orthorhombic TiMoFe intermetallic in Imma, no. 74 was studied in PBEsol+DMFT, where its largest local d moment surviving at long times in the paramagnet equals 0.349 Bohr magnetons, its largest instantaneous d-shell moment m_inst equals 1.812 Bohr magnetons and its quasiparticle mass renormalisation equals 1.338.